{"formula": "strontium calcium oxide (Sr₃CaO₄)", "sg": "Pm3̄m", "case": "Li interstitial defect", "xc": "a hydrogen-like model (on r2SCAN's band mass)", "remark": "a hydrogen-like estimate", "defect's donor level, below the conduction-band bottom [eV]": 0.01, "defect's deepest level, from the nearer band edge [eV]": 0.01}
{"formula": "orthorhombic perovskite BaZrS₃", "case": "Na interstitial defect", "xc": "a hydrogen-like model (on r2SCAN's band mass)", "remark": "a hydrogen-like estimate", "defect's donor level, below the conduction-band bottom [eV]": 0.00, "defect's deepest level, from the nearer band edge [eV]": 0.00}
{"formula": "Sn5W8O22", "sg": "P63/m", "case": "In on Sn's site", "xc": "r2SCAN, against HSE06's band edges", "defect's donor level, below the conduction-band bottom [eV]": 2.09, "defect's acceptor level, above the valence-band top [eV]": 0.98, "defect's deepest level, from the nearer band edge [eV]": 0.98, "peak of the defect's emission [eV]": 0.79, "defect's classical barrier to capture [eV]": 0.27}
{"formula": "In₄GeS₄", "sg": "Pa3̄", "case": "N substitutional on S", "xc": "r2SCAN, against HSE06's band edges", "defect's donor level, below the conduction-band bottom [eV]": 1.91, "defect's acceptor level, above the valence-band top [eV]": 1.13, "defect's deepest level, from the nearer band edge [eV]": 0.89}
{"formula": "R-Nb₂O₅", "sg": "C2/m", "case": "O interstitial", "xc": "r2SCAN, against HSE06's band edges", "defect's donor level, below the conduction-band bottom [eV]": 2.63, "defect's acceptor level, above the valence-band top [eV]": 1.84, "defect's deepest level, from the nearer band edge [eV]": 1.84}
{"formula": "Zn₂SiO₄-II", "case": "Sb substitutional on Si", "xc": "r2SCAN, against HSE06's band edges", "defect's donor level, below the conduction-band bottom [eV]": 1.10, "defect's acceptor level, above the valence-band top [eV]": 3.80, "defect's deepest level, from the nearer band edge [eV]": 1.10}
{"formula": "Ga₄SnSb₂Te", "sg": "I4̄2m", "case": "Zn interstitial defect", "xc": "r2SCAN+rVV10, against HSE06's band edges", "defect's donor level, below the conduction-band bottom [eV]": 0.57, "defect's deepest level, from the nearer band edge [eV]": 0.21}
{"formula": "LN-type ZnTiO₃", "case": "Rh substitutional on Ti", "xc": "r2SCAN, against HSE06's band edges", "defect's donor level, below the conduction-band bottom [eV]": 3.10, "defect's acceptor level, above the valence-band top [eV]": 1.94, "defect's deepest level, from the nearer band edge [eV]": 1.94}